Calculated properties

With r2SCAN, we obtain for the Ca-Au-Ga compound CaAuGa₃ [I4mm] (remark: metallic, and in good metals electrons carry most of the heat) a B/G of 2.56, a speed of longitudinal sound waves of 3.87 km s⁻¹, a speed of sound (transverse waves) of 1.96 km s⁻¹, an average sound velocity of 2.20 km s⁻¹, a T_Debye of 242 K and an amorphous limit of the lattice thermal conductivity of 0.59 W/m·K.